Calculated properties

r2SCAN+rVV10 gives Y6BiAs3P2 (space group C2/m) a Bader partial charge averaged over Y sites of 1.81 e, a Bader partial charge averaged over Bi sites of -1.57 e, a Bader partial charge averaged over As sites of -1.83 e and a Bader partial charge averaged over P sites of -1.90 e. DFT (r2SCAN) predicts that Ta2CuZn3 (space group P63/mmc) has an absorption cross section per unit volume of a small sphere in water from 400 to 700 nm of 18 μm²/μm³ and an absorption cross section per unit volume of a small sphere in water from 700 to 1350 nm of 4.6 μm²/μm³. hybrid DFT (HSE06) predicts that Sr2La2MgMnO8 (space group C2/m) has a theoretical band gap Eg of 2.45 eV. DFT (r2SCAN) predicts that Zr5N6 (space group C2/m) has a 46 component of the elastic stiffness tensor in Voigt notation of 9.9 GPa. r2SCAN+U gives Ag5Ni2F12 (space group C2/m) an electron occupation of the 4d subshell per silver atom of 9.6, an Ag 4d-band center vs. VBM (occupied states) of -1.78 eV, an electron occupation of the 3d subshell per nickel atom of 8.1, a Ni 3d-band center vs. VBM (occupied states) of -2.32 eV, an electron occupation of the 2p subshell per fluorine atom of 5.7 and a F 2p-band center vs. VBM (occupied states) of -3.79 eV. DFT (r2SCAN) gives Y2RhGe3 (space group Pmm2) a Bader partial charge averaged over Y sites of 1.74 e, a Bader partial charge averaged over Rh sites of -1.24 e and a Bader partial charge averaged over Ge sites of -0.75 e. DFT (r2SCAN) predicts that BaAu5In2 (space group Immm) has an E_form of -0.44 eV/atom. DFT (r2SCAN) predicts that Cu2PtGa (space group Pmmn) has a spectral width of the indefinite-permittivity range of 0.00 eV and an average interband ε₂ between 800 and 2500 nm of 32.